PdNiSn4 (P4/mmm), (101) surface, 11.0 Å film by HISS (remark: doubtful: it includes the strain energy of another functional's geometry) => surface energy 0.66 J/m^2